{"formula": "interfacial H in the Rh(111)/Ta-TaN(0001) coincidence interface (Ta-terminated TaN, WC structure type)", "case": "one solute atom per 1.00 nm², matched at 16:13 surface cells, rotated by 13.9°, TaN strained by 1.5% and 1.5%", "xc": "r2SCAN", "remark": "not checked against measurements; an idealized interface, with no sites tried inside the TaN; the host has moments that may be an artifact; the conductor would break within itself first", "bulk-to-free-surface segregation energy of an interstitial solute, bulk Rh to TaN fracture surface (negative ⇒ segregation favoured) [eV]": -1.77}